compound & space group & case & theory & result \\
\hline
V$_{2}$B & P4$_{2}$/mnm & - & DFT (r2SCAN) & crystallographic density D$_{x}$ 5.22 g cm⁻³; ΔE vs. competing phases 487 meV per atom; cohesive energy (E$_{coh}$) 5.35 eV/atom; DOS at the Fermi level 0.61 per eV per atom \\
tungsten trioxide (WO$_{3}$) & P2$_{1}$2$_{1}$2$_{1}$ & (010) surface plane & DFT (r2SCAN) & E$_{surf}$ 0.81 J m⁻² \\